1. hydroxylated α-cristobalite SiO2(101) (single silanols, 4.9 OH/nm²), band of the scissor of NH2 bonded to Mo (one mode per cell) at the reacting site after the step O-MoOCl3* + NH3 → O-MoOCl2(NH2)* + HCl (earlier: MoOCl4 binds at O-H and loses Cl as HCl), simulation cell of 1.6 nm²: GGA-PBEsol (remark: such values missed their lab check in r2SCAN+rVV10; the product may have lower forms) harmonic frequency ω 1462 cm⁻¹